Relaxed structures from a DFT study of a C vacancy near the interface of SiO2 on 4H-SiC(1-100)

They can include metastable forms and reference structures, such as a clean host or a free molecule. Learned potentials proposed many of the starting structures, and made any amorphous part.

A periodic cell (C79H4O69Si112, charge +1, net moment 1 μB), relaxed in HSE06:
264
Lattice="12.3112 0 0 0 10.0772 0 -0.1149 0.7693 25.09" pbc="T T T"
Si 7.638 5.156 0.191
Si 4.537 5.265 0.179
C 7.78 7.061 0.208
C 4.619 7.178 0.168
H 3.044 10.011 0.19
Si 1.488 5.28 0.324
C 1.5 7.169 0.253
Si 10.758 5.13 0.364
C 10.754 7.022 0.38
Si 6.109 2.677 1.148
Si 3.036 2.771 1.123
C 9.163 4.527 1.143
C 6.087 4.562 1.057
Si 3.068 7.745 1.139
Si 6.181 7.756 1.06
Si -0.006 2.634 1.174
Si 9.196 2.682 1.243
C -0.001 4.52 1.188
C 3.045 4.662 1.193
Si 9.228 7.741 1.212
Si 12.291 7.744 1.195
C 3.054 9.613 1.214
C 6.181 9.639 1.177
C 9.205 9.637 1.201
C 12.245 9.622 1.213
Si 4.605 0.187 2.029
C 1.541 2.07 2.041
C 4.56 2.086 2.01
Si 1.509 0.177 2.052
Si 7.677 0.174 2.102
Si 10.734 0.169 2.111
C 7.644 2.069 2.081
C 10.754 2.064 2.09
Si 6.123 5.2 2.874
Si 9.192 5.194 2.923
C 3.065 7.12 2.93
C 6.166 7.099 2.86
Si 3.056 5.233 2.951
Si 12.293 5.182 2.955
C -0.015 7.082 2.957
C 9.224 7.089 2.965
Si 1.523 2.687 3.819
Si 4.58 2.691 3.797
Si 7.662 2.688 3.835
Si 10.751 2.684 3.844
C 1.521 4.577 3.848
C 4.597 4.581 3.806
C 7.654 4.576 3.808
C 10.738 4.572 3.827
Si 1.523 7.728 3.827
Si 4.62 7.734 3.777
Si 7.679 7.717 3.817
Si 10.762 7.712 3.85
C 1.509 9.615 3.835
C 4.606 9.623 3.813
C 7.681 9.605 3.86
C 10.747 9.601 3.871
Si -0.021 0.163 4.731
Si 3.057 0.166 4.698
Si 6.135 0.169 4.708
Si 9.214 0.162 4.744
C -0.019 2.06 4.721
C 3.053 2.06 4.704
C 6.12 2.062 4.694
C 9.21 2.059 4.728
Si 1.513 5.203 5.614
Si 4.601 5.205 5.574
Si 7.669 5.206 5.583
Si 10.744 5.201 5.599
C 1.521 7.098 5.618
C 4.616 7.102 5.566
C 7.686 7.098 5.598
C 10.762 7.092 5.633
Si 3.05 2.678 6.467
Si 6.132 2.684 6.455
Si 9.214 2.684 6.495
Si 12.28 2.679 6.488
C 3.062 4.569 6.488
C 6.128 4.572 6.463
C 9.211 4.574 6.486
C 12.277 4.572 6.504
Si -0.017 7.719 6.515
Si 3.08 7.723 6.455
Si 6.15 7.727 6.464
Si 9.221 7.723 6.504
C -0.025 9.603 6.516
C 3.053 9.61 6.484
C 6.14 9.613 6.483
C 9.223 9.611 6.519
C 4.594 2.057 7.326
Si 4.599 10.242 7.346
C 1.502 2.048 7.369
C 7.668 2.061 7.356
C 10.756 2.063 7.406
Si 1.51 10.229 7.38
Si 7.678 10.245 7.372
Si 10.757 10.241 7.412
Si 6.132 5.205 8.223
C 3.094 7.091 8.24
C 6.163 7.097 8.234
Si 3.074 5.193 8.256
Si 9.21 5.207 8.258
Si 12.256 5.192 8.278
C -0.013 7.085 8.341
C 9.231 7.101 8.288
Si 1.485 2.66 9.129
Si 4.599 2.684 9.071
Si 7.665 2.691 9.118
C 1.498 4.571 9.134
C 7.658 4.578 9.094
Si 1.567 7.713 9.073
Si 4.651 7.719 9.114
C 4.6 9.598 9.115
C 7.683 9.616 9.147
Si 10.751 2.682 9.19
C 4.613 4.575 9.161
C 10.726 4.58 9.207
Si 7.685 7.732 9.152
Si 10.741 7.73 9.228
C 1.505 9.57 9.191
C 10.76 9.612 9.202
C 3.055 2.026 9.908
C 6.108 2.054 9.955
C 9.194 2.063 10.023
Si 3.068 10.212 9.996
Si 6.131 10.251 9.986
C -0.011 2.057 10.124
Si -0.031 10.207 10.135
Si 9.21 10.259 10.056
O 1.849 6.978 10.709
Si 7.64 5.222 10.836
Si 1.509 5.172 10.875
C 4.694 7.096 10.902
C 7.661 7.122 10.936
Si 4.661 5.199 10.964
Si 10.688 5.243 10.998
C 10.66 7.125 11.031
Si 3.024 2.679 11.602
Si 6.058 2.661 11.705
C 3.026 4.589 11.727
Si 3.192 7.699 11.719
Si 9.193 2.678 11.788
C 6.198 4.533 11.843
C 9.106 4.549 11.777
Si 6.18 7.803 11.83
C 3.038 9.535 11.765
C 6.12 9.674 11.754
C 9.201 9.696 11.848
Si -0.02 2.757 11.921
C -0.038 4.7 11.877
Si 9.131 7.815 11.887
C -0.051 9.586 11.968
Si 11.953 7.72 12.252
C 1.6 2.048 12.647
C 4.492 2.085 12.588
C 7.589 2.117 12.633
Si 4.574 10.265 12.645
C 10.723 2.114 12.719
Si 1.549 10.205 12.707
Si 7.627 10.332 12.671
Si 10.726 10.313 12.819
O 8.683 4.941 13.126
O 3.2 6.943 13.147
Si 2.932 5.348 13.422
Si 7.143 4.442 13.509
Si 0.024 5.704 13.516
O 6.347 7.515 13.461
O 8.919 7.564 13.513
H 10.65 2.512 13.741
O 2.092 2.56 13.916
O 7.302 2.833 13.866
H 4.597 9.808 14.046
Si 3.733 2.797 14.121
O 1.492 5.41 14.127
O 1.771 9.73 14.232
O 7.568 9.736 14.184
O 3.929 4.432 14.31
Si 7.617 8.112 14.347
O 10.76 9.867 14.39
O 6.578 5.125 14.817
O 11.377 5.314 14.77
O 4.182 2.119 15.482
O 2.792 7.755 15.744
Si 1.766 9.02 15.686
O 7.648 7.853 15.935
O 0.218 8.56 15.91
Si 11.168 9.464 15.911
Si 11.374 4.786 16.318
O 11.089 3.186 16.351
Si 6.114 5.179 16.365
O 5.086 6.432 16.46
O 9.954 8.727 16.642
O 11.535 0.691 16.759
Si 3.994 7.548 16.837
O 2.273 10.106 16.778
Si 4.206 2.869 16.922
O 5.503 3.804 16.953
O 2.98 3.904 17.093
O 0.496 5.008 17.078
O 10.166 5.488 17.109
O 4.623 9.051 17.076
O 7.476 5.277 17.166
Si 8.495 8.379 17.256
Si 11.71 2.122 17.412
O 0.944 2.5 17.678
Si 3.599 10.168 17.729
Si 1.549 3.996 17.816
O 4.181 1.593 17.92
Si 8.809 5.548 17.99
O 7.756 9.654 17.978
O 3.263 7.135 18.221
O 8.658 7.15 18.33
O 11.028 2.214 18.866
O 8.85 4.38 19.124
O 3.22 9.619 19.201
O 1.812 4.396 19.354
Si 7.998 10.223 19.515
Si 3.343 8.038 19.569
O 9.566 9.801 19.638
O 7.871 1.804 19.785
O 4.816 7.779 20.161
Si 8.544 3.27 20.3
O 11.7 8.195 20.354
Si 11.279 2.203 20.472
O 2.081 7.647 20.464
O 6.998 9.333 20.484
Si 10.671 9.405 20.745
Si 1.209 4.372 20.855
O 11.529 0.686 20.989
O 0.2 3.116 20.959
O 9.907 2.824 21.051
O 0.397 5.768 21.052
Si 0.613 7.373 21.07
Si 6.108 8.078 21.08
O 6.938 6.693 21.25
O 7.787 4.201 21.428
O 2.426 4.159 21.939
O 9.707 8.997 21.969
Si 7.807 5.661 22.164
O 9.244 6.443 22.353
O 5.491 8.345 22.542
O 0.63 7.905 22.582
Si 9.391 7.9 23.079
O 2.942 8.966 23.143
Si 2.74 4.504 23.49
Si 4.479 8.925 23.631
O 7.329 5.469 23.717
Si 1.412 8.787 23.661
O 0.773 10.297 23.708
O 4.091 5.41 23.762
O 4.973 10.486 23.765
O 7.657 0.888 23.885
O 10.501 0.857 23.917
O 1.459 5.412 23.918
O 8.021 8.238 23.931
H 10.693 5.484 24.043
O 10.661 8.107 24.07
Si 11.988 1.025 24.585
Si 6.183 1.106 24.573
Si 9.079 1.193 24.623
O 2.859 3.258 24.569
O -0.088 2.64 24.789
O 5.971 2.712 24.764
O 9.091 2.812 24.836

A periodic cell (C79H4O69Si112), relaxed in HSE06:
264
Lattice="12.3112 0 0 0 10.0772 0 -0.1149 0.7693 25.09" pbc="T T T"
Si 7.621 5.174 0.194
Si 4.518 5.285 0.189
C 7.759 7.08 0.207
C 4.598 7.199 0.17
H 3.029 10.033 0.194
Si 1.472 5.299 0.334
C 1.482 7.189 0.256
Si 10.741 5.152 0.375
C 10.736 7.045 0.387
Si 3.019 2.792 1.138
C 9.144 4.548 1.148
C 6.069 4.584 1.062
Si 3.049 7.767 1.148
Si 6.155 7.776 1.071
Si 6.088 2.698 1.157
Si 9.177 2.703 1.247
Si 12.288 2.655 1.18
C 12.294 4.542 1.196
C 3.027 4.685 1.203
Si 9.205 7.763 1.213
Si 12.274 7.766 1.203
C 3.036 9.636 1.218
C 12.228 9.644 1.214
C 6.158 9.659 1.181
C 9.183 9.659 1.2
Si 4.584 0.208 2.042
C 1.523 2.094 2.049
C 4.542 2.108 2.021
Si 1.492 0.2 2.06
Si 7.655 0.195 2.107
Si 10.714 0.192 2.112
C 7.625 2.091 2.083
C 10.736 2.087 2.089
Si 6.101 5.222 2.888
Si 9.171 5.217 2.931
C 3.042 7.144 2.937
C 6.131 7.122 2.873
Si 12.276 5.207 2.967
Si 3.037 5.257 2.967
C 9.193 7.112 2.96
C 12.277 7.107 2.961
Si 1.506 2.714 3.832
Si 4.561 2.715 3.813
Si 7.642 2.709 3.841
Si 10.733 2.709 3.848
C 4.577 4.608 3.822
C 7.634 4.597 3.812
C 10.72 4.596 3.832
Si 7.648 7.738 3.822
Si 10.733 7.737 3.843
Si 1.504 7.754 3.844
Si 4.583 7.757 3.812
C 1.49 9.642 3.837
C 4.582 9.645 3.823
C 1.504 4.604 3.862
C 7.655 9.627 3.86
C 10.724 9.626 3.864
Si 3.036 0.189 4.716
Si 6.112 0.188 4.721
Si 9.191 0.185 4.74
Si 12.267 0.193 4.729
C 3.035 2.088 4.717
C 6.103 2.081 4.701
C 9.191 2.082 4.725
C 12.274 2.09 4.722
Si 1.498 5.234 5.636
Si 4.577 5.233 5.602
Si 7.647 5.226 5.593
Si 10.729 5.231 5.61
C 1.494 7.127 5.628
C 4.562 7.129 5.614
C 7.643 7.118 5.594
C 10.723 7.121 5.608
Si 3.035 2.718 6.487
Si 6.114 2.7 6.467
Si 9.198 2.706 6.497
Si 12.267 2.719 6.494
C 3.047 4.612 6.519
C 6.112 4.588 6.472
C 9.195 4.595 6.487
C 12.264 4.604 6.519
Si 6.111 7.741 6.488
Si 9.183 7.744 6.485
Si 3.011 7.75 6.546
Si 12.255 7.751 6.497
C 3.026 9.637 6.496
C 6.115 9.628 6.49
C 9.196 9.632 6.505
C 12.264 9.642 6.498
C 4.579 2.068 7.333
C 1.488 2.108 7.371
C 7.654 2.074 7.357
C 10.74 2.093 7.398
Si 1.488 10.286 7.372
Si 4.574 10.251 7.365
Si 7.656 10.257 7.374
Si 10.733 10.272 7.392
Si 6.117 5.21 8.24
Si 3.049 5.239 8.313
Si 9.201 5.225 8.264
Si 12.263 5.237 8.306
C 6.112 7.101 8.251
C 9.17 7.116 8.254
C 12.207 7.12 8.259
C 2.972 7.133 8.384
Si 4.588 2.677 9.086
Si 7.657 2.693 9.125
C 7.656 4.58 9.099
C 4.582 9.59 9.129
C 7.666 9.618 9.143
C 1.461 9.675 9.134
Si 1.492 2.717 9.151
Si 10.743 2.725 9.182
C 1.513 4.632 9.199
C 4.612 4.565 9.17
C 10.726 4.609 9.214
Si 4.594 7.707 9.171
Si 7.649 7.731 9.153
Si 10.679 7.746 9.158
C 10.739 9.642 9.166
Si 1.312 7.809 9.263
C 3.05 2.003 9.916
C 6.107 2.039 9.961
C 9.194 2.073 10.016
Si 3.032 10.171 9.999
Si 6.116 10.234 9.993
Si 9.202 10.268 10.037
C -0.024 2.135 10.102
Si -0.044 10.324 10.062
Si 7.679 5.203 10.848
C 4.722 7.034 10.931
C 7.695 7.101 10.933
Si 4.715 5.143 10.984
Si 1.68 5.268 10.995
Si 10.753 5.256 11.016
C 10.677 7.141 10.964
Si -0.011 7.844 11.52
Si 3.076 2.608 11.621
Si 6.081 2.609 11.722
Si 9.227 2.672 11.787
C 3.149 4.461 11.784
C 9.159 4.549 11.788
Si 3.15 7.438 11.802
Si 6.204 7.753 11.835
C 3.009 9.391 11.758
C 6.139 9.62 11.752
C -0.043 9.669 11.835
C 9.217 9.686 11.823
Si 0.023 2.762 11.92
C 6.25 4.486 11.86
C 0.032 4.688 11.91
Si 9.178 7.81 11.865
C 1.638 1.995 12.645
C 4.532 1.955 12.596
C 7.63 2.086 12.635
Si 4.566 10.136 12.628
C 10.759 2.098 12.707
Si 1.553 10.16 12.666
Si 7.648 10.302 12.661
Si 10.76 10.296 12.767
O 0.304 7.157 13.002
O 8.724 4.909 13.143
O 3.481 6.794 13.296
Si 7.183 4.406 13.517
Si 3.099 5.22 13.483
Si 0.218 5.601 13.54
O 6.423 7.466 13.462
O 9 7.553 13.497
H 10.674 2.479 13.734
O 2.144 2.446 13.936
O 7.335 2.794 13.874
H 4.587 9.665 14.027
Si 3.788 2.648 14.134
O 1.646 5.209 14.178
O 1.718 9.699 14.209
O 7.616 9.703 14.176
Si 7.686 8.079 14.329
O 10.816 9.803 14.327
O 4.068 4.262 14.36
O 6.658 5.095 14.843
O 11.497 5.366 14.776
O 4.208 1.99 15.521
Si 1.76 9.006 15.663
O 2.778 7.739 15.75
O 7.693 7.824 15.923
Si 11.189 9.462 15.869
O 0.226 8.555 15.963
O 11.122 3.215 16.33
Si 11.416 4.814 16.308
Si 6.12 5.148 16.362
O 5.071 6.389 16.435
O 9.965 8.763 16.626
O 11.532 0.723 16.682
O 2.294 10.103 16.741
Si 3.99 7.515 16.822
Si 4.228 2.815 16.919
O 5.523 3.757 16.936
O 3.003 3.857 17.093
O 0.518 5.011 17.116
O 10.163 5.49 17.06
O 4.628 9.014 17.077
O 7.442 5.291 17.23
Si 8.52 8.381 17.24
Si 11.719 2.129 17.379
O 0.949 2.492 17.686
Si 3.603 10.144 17.709
Si 1.575 3.98 17.82
O 4.196 1.561 17.951
Si 8.823 5.554 17.973
O 7.761 9.646 17.968
O 3.275 7.094 18.218
O 8.702 7.158 18.321
O 11.026 2.196 18.835
O 8.889 4.385 19.112
O 3.195 9.588 19.174
O 1.847 4.382 19.36
Si 7.997 10.224 19.501
Si 3.338 8.015 19.551
O 9.563 9.799 19.635
O 7.876 1.811 19.77
O 4.811 7.779 20.158
Si 8.558 3.279 20.283
Si 11.284 2.196 20.44
O 11.694 8.187 20.354
O 2.08 7.628 20.458
O 6.991 9.341 20.477
Si 10.67 9.403 20.739
Si 1.215 4.367 20.848
O 0.204 3.11 20.93
O 11.535 0.682 20.969
O 9.917 2.819 21.032
O 0.395 5.76 21.044
Si 0.612 7.367 21.067
Si 6.097 8.089 21.079
O 6.93 6.705 21.259
O 7.803 4.217 21.413
O 2.413 4.161 21.954
O 9.706 9.008 21.968
Si 7.806 5.672 22.164
O 9.239 6.46 22.355
O 5.472 8.366 22.537
O 0.627 7.908 22.577
Si 9.379 7.918 23.083
O 2.924 8.987 23.144
Si 2.724 4.519 23.503
Si 4.462 8.943 23.633
O 7.325 5.477 23.716
Si 1.394 8.8 23.663
O 0.746 10.307 23.704
O 4.073 5.429 23.77
O 4.957 10.504 23.764
O 7.636 0.911 23.888
O 10.481 0.881 23.919
O 1.443 5.43 23.927
O 8.003 8.254 23.926
H 10.678 5.509 24.053
O 10.647 8.127 24.074
Si 11.97 1.044 24.588
Si 6.162 1.125 24.58
Si 9.058 1.216 24.628
O 2.844 3.276 24.581
O -0.102 2.659 24.792
O 5.947 2.732 24.77
O 9.07 2.836 24.837

A periodic cell (C79H4O69Si112, charge -1, net moment 1 μB), relaxed in HSE06:
264
Lattice="12.3112 0 0 0 10.0772 0 -0.1149 0.7693 25.09" pbc="T T T"
Si 7.628 5.155 0.198
Si 4.524 5.264 0.193
C 7.768 7.061 0.214
C 4.606 7.178 0.176
H 3.034 10.01 0.201
Si 1.477 5.278 0.339
C 1.489 7.168 0.262
Si 10.747 5.131 0.379
C 10.744 7.023 0.392
Si 3.024 2.768 1.137
C 9.15 4.526 1.147
C 6.076 4.562 1.06
Si 6.164 7.754 1.081
Si 12.294 2.631 1.185
Si 6.096 2.676 1.16
C 12.299 4.518 1.195
C 3.033 4.662 1.202
Si 3.056 7.744 1.16
Si 9.215 7.74 1.224
Si 12.281 7.742 1.216
C 3.042 9.611 1.224
C 6.166 9.638 1.187
C 9.191 9.636 1.207
C 12.234 9.621 1.222
Si 9.184 2.68 1.251
C 1.53 2.068 2.047
C 4.548 2.085 2.018
Si 1.499 0.175 2.072
Si 4.59 0.184 2.051
Si 7.663 0.173 2.116
Si 10.722 0.168 2.124
C 7.631 2.069 2.084
C 10.741 2.063 2.09
Si 6.107 5.2 2.892
Si 9.178 5.194 2.936
C 3.049 7.118 2.942
C 6.14 7.098 2.876
Si 3.042 5.231 2.971
Si 12.282 5.181 2.972
C 9.205 7.089 2.967
C 12.286 7.082 2.968
Si 1.512 2.685 3.836
Si 4.566 2.69 3.816
Si 7.648 2.687 3.846
C 4.584 4.582 3.818
C 7.64 4.574 3.811
C 10.724 4.571 3.829
Si 4.591 7.731 3.822
Si 7.658 7.716 3.831
C 1.498 9.613 3.844
C 4.59 9.62 3.826
Si 10.74 2.684 3.853
C 1.51 4.575 3.858
Si 1.512 7.725 3.861
Si 10.746 7.711 3.863
C 7.664 9.604 3.864
C 10.733 9.6 3.872
Si 3.043 0.158 4.729
Si 6.119 0.166 4.728
Si 12.278 0.16 4.748
C 3.043 2.057 4.712
C 6.109 2.059 4.699
C 9.196 2.059 4.725
C 12.278 2.057 4.718
Si 9.2 0.162 4.751
Si 1.501 5.204 5.64
Si 4.58 5.208 5.603
Si 7.653 5.206 5.598
Si 10.734 5.205 5.613
C 1.503 7.096 5.636
C 4.572 7.103 5.614
C 7.655 7.097 5.597
C 10.74 7.094 5.626
Si 3.035 2.683 6.487
Si 6.118 2.682 6.47
Si 9.205 2.685 6.501
Si 12.275 2.682 6.494
C 3.051 4.576 6.505
C 6.116 4.569 6.469
C 9.198 4.574 6.485
C 12.262 4.569 6.503
Si 6.12 7.722 6.492
Si 9.196 7.722 6.499
Si 12.278 7.713 6.544
C 3.038 9.6 6.501
C 6.123 9.61 6.491
C 9.205 9.611 6.511
C 12.274 9.602 6.512
Si 3.02 7.713 6.57
C 4.584 2.051 7.33
C 1.492 2.042 7.351
C 7.659 2.058 7.355
C 10.744 2.066 7.396
Si 1.5 10.223 7.403
Si 4.579 10.232 7.372
Si 7.664 10.241 7.38
Si 10.745 10.243 7.406
Si 6.116 5.204 8.239
Si 3.041 5.21 8.304
Si 9.206 5.212 8.266
Si 12.266 5.205 8.293
C 6.128 7.094 8.25
C 9.185 7.103 8.263
C 12.25 7.083 8.308
C 2.992 7.094 8.386
Si 1.487 2.665 9.12
Si 4.589 2.68 9.083
Si 7.661 2.688 9.124
C 1.496 4.528 9.117
C 7.654 4.575 9.094
C 4.591 9.587 9.131
C 7.673 9.612 9.146
Si 10.748 2.703 9.183
C 4.612 4.564 9.163
C 10.722 4.587 9.206
Si 4.598 7.699 9.164
Si 7.66 7.726 9.157
Si 10.71 7.719 9.18
C 1.488 9.623 9.172
C 10.749 9.618 9.176
Si 1.351 7.711 9.469
C 3.054 2.014 9.905
C 6.11 2.044 9.955
C 9.193 2.061 10.014
Si 3.046 10.194 10.011
Si 6.121 10.238 9.995
Si 9.213 10.256 10.041
C -0.024 2.1 10.093
Si -0.026 10.285 10.076
Si 7.661 5.218 10.84
Si 1.543 5.245 10.863
C 4.729 7.075 10.931
C 7.687 7.115 10.94
Si 4.674 5.188 10.971
Si 10.731 5.249 11.009
C 10.659 7.13 10.985
Si -0.002 7.843 11.498
Si 3.049 2.669 11.595
Si 6.075 2.649 11.705
C 3.075 4.537 11.725
Si 3.138 7.624 11.712
Si 9.216 2.674 11.782
C 6.226 4.52 11.847
C 9.134 4.549 11.772
Si 6.194 7.783 11.835
C 3.076 9.532 11.793
C 6.143 9.655 11.761
C 9.219 9.686 11.83
Si 0 2.75 11.908
C -0.023 4.638 11.894
Si 9.174 7.807 11.87
C -0.04 9.675 11.866
C 1.627 2.035 12.638
C 4.529 2.053 12.581
C 7.614 2.107 12.627
Si 4.59 10.242 12.646
C 10.738 2.091 12.707
Si 1.564 10.205 12.664
Si 7.652 10.322 12.658
Si 10.762 10.296 12.771
O 0.302 7.129 12.972
O 8.709 4.926 13.129
O 3.332 6.891 13.204
Si 3.03 5.306 13.409
Si 7.168 4.428 13.498
Si 0.187 5.58 13.499
O 6.406 7.497 13.469
O 8.987 7.562 13.508
H 10.664 2.491 13.726
O 2.137 2.501 13.924
O 7.327 2.82 13.868
Si 3.775 2.756 14.098
H 4.634 9.793 14.053
O 1.609 5.214 14.164
O 1.717 9.738 14.213
O 7.62 9.728 14.18
O 4.033 4.376 14.301
Si 7.677 8.104 14.326
O 10.803 9.811 14.343
O 6.654 5.114 14.835
O 11.47 5.353 14.754
O 4.203 2.086 15.483
Si 1.763 9.026 15.648
O 2.791 7.764 15.739
O 7.692 7.847 15.926
Si 11.194 9.467 15.87
O 0.234 8.565 15.965
O 11.112 3.219 16.335
Si 11.405 4.818 16.284
Si 6.122 5.178 16.35
O 5.088 6.428 16.439
O 9.977 8.767 16.646
O 11.537 0.724 16.697
O 2.292 10.117 16.741
Si 3.998 7.548 16.809
Si 4.218 2.862 16.897
O 5.513 3.802 16.947
O 2.994 3.901 17.089
O 0.501 5.026 17.107
O 10.16 5.498 17.052
O 4.636 9.047 17.071
O 7.445 5.306 17.223
Si 8.525 8.39 17.238
Si 11.722 2.136 17.377
O 0.951 2.51 17.681
Si 3.606 10.174 17.695
Si 1.565 4.004 17.808
O 4.191 1.596 17.918
Si 8.824 5.564 17.965
O 7.767 9.654 17.977
O 3.282 7.13 18.209
O 8.702 7.166 18.323
O 11.035 2.2 18.838
O 8.889 4.392 19.106
O 3.215 9.624 19.172
O 1.839 4.396 19.353
Si 3.346 8.047 19.542
Si 8 10.23 19.506
O 9.566 9.811 19.651
O 7.878 1.817 19.771
O 4.813 7.797 20.16
Si 8.56 3.287 20.277
Si 11.287 2.205 20.442
O 2.084 7.659 20.447
O 11.702 8.201 20.359
O 6.996 9.348 20.486
Si 1.22 4.376 20.844
Si 10.674 9.412 20.75
O 0.205 3.122 20.933
O 11.537 0.694 20.98
O 9.919 2.83 21.029
O 0.408 5.773 21.04
Si 0.623 7.381 21.065
Si 6.101 8.093 21.082
O 6.933 6.707 21.254
O 7.801 4.22 21.406
O 2.419 4.161 21.948
O 9.715 9.004 21.979
Si 7.808 5.673 22.162
O 9.243 6.457 22.347
O 5.479 8.355 22.544
O 0.638 7.903 22.579
Si 9.389 7.908 23.09
O 2.933 8.972 23.152
Si 2.728 4.508 23.504
Si 4.47 8.926 23.645
O 7.331 5.472 23.712
Si 1.403 8.785 23.675
O 0.755 10.291 23.711
O 4.079 5.415 23.769
O 4.965 10.487 23.77
O 7.644 0.888 23.894
O 10.488 0.858 23.926
O 1.447 5.417 23.925
O 8.013 8.237 23.932
H 10.681 5.494 24.054
O 10.658 8.108 24.079
Si 11.976 1.022 24.6
Si 6.171 1.104 24.59
Si 9.066 1.193 24.638
O 2.848 3.26 24.575
O -0.097 2.638 24.794
O 5.958 2.711 24.771
O 9.076 2.813 24.839
